Calculations on interstitial H next to interstitial H (Hᵢ–Hᵢ) in rutile titanium(IV) oxide (charge +1, spin 1/2, about C1 symmetry, nucleus: Ti with 6 O at 1.87 to 2.03 Å, 2.87 Å from the atom with the most spin) with r²SCAN on HSE06 geometries (remark: hardly checked against measurements for such a metal; this charge is never the stable one; the orbital term is left out, and may be large; in a test radical the isotropic part was over 25% off the all-electron value) yield an anisotropic HFCC b(⁴⁷Ti) in A∥ = A_iso + 2b of -1.49 MHz.
Calculations on a Ti substitutional on Zr (TiZr) in monoclinic zirconium(IV) oxide [No. 14] (charge +1, spin 1/2, about C1 symmetry, nucleus: Ti with 7 O at 1.86 to 2.29 Å, part of the defect, 2.07 Å from the atom with the most spin) with hybrid DFT (HSE06) (remark: transition-metal guests' couplings missed their lab check; a lower, rearranged state exists; the orbital term is left out, and may be large) yield an anisotropic HFCC b(⁴⁷Ti) in A∥ = A_iso + 2b of -0.26 MHz.